CdIn3Sn2 (P4/mmm) / r2SCAN meta-GGA / cell volume per atom: 26 A^3/atom
trigonal Nd₂BiO₂ (P3̄m1) / r2SCAN+rVV10 / cell volume per atom: 22 A^3/atom